Computed values

| formula | case | functional | remark | lattice thermal conductivity at 300 K (free paths limited by boundaries to 20 nm) [W/(m K)] | lattice thermal conductivity at 300 K (free paths limited by boundaries to 100 nm) [W/(m K)] | lattice thermal conductivity at 300 K (free paths limited by boundaries to 1000 nm) [W/(m K)] |
|---|---|---|---|---|---|---|
| diamond cubic silicon | Li interstitial, charge +1, no free-carrier scattering, 1e20 defects/cm³ | HSE06 (partly with r2SCAN force constants) + T-matrix and Boltzmann transport | the same calculation in r2SCAN missed its lab check on dopants that give free carriers | 15.5 | 36.6 | 75.2 |